Simulation summary

crystal & space group & functional & result \\
\hline
ordered Ba$_{0.5}$Ca$_{0.5}$Nb$_2$O$_6$ & P4/mmm & r2SCAN shifted to the HSE06 gap & onset of direct absorption at 1 per μm 3.32 eV; calculated onset above band gap 0.53 eV; onset of direct absorption at 10 per μm 3.74 eV; direct absorption at 589 nm 0.00 per μm; efficiency of an ideal solar cell 0.5 μm thick by direct absorption 3.3 % \\
Ga$_2$Zn$_9$Y$_3$ & Immm & r2SCAN & unscreened plasma energy of free electrons 4.22 eV; least unscreened plasma energy over polarisations 3.53 eV; lowest plasmon 13.68 eV; plasmonic quality −ε1/ε2 at 633 nm 0.31; sunlight absorbed by an opaque piece 36 %; daylight through a 10 nm film 23 % \\
Ru$_2$FrO$_8$ & R$\bar{3}$m & r2SCAN & sizes of spin moments (with spin-orbit coupling, Ru) 0.20 μB; net spin moment (with spin-orbit coupling) 1.00 μB per formula unit \\
ScCrPt4Ga2 & P4/mmm & r2SCAN & elastic constant (C11) 233 GPa; elastic constant (C12) 177 GPa; elastic constant (C13) 145 GPa; elastic constant (C33) 278 GPa; elastic constant (C44) 77.9 GPa; elastic constant (C66) 111 GPa \\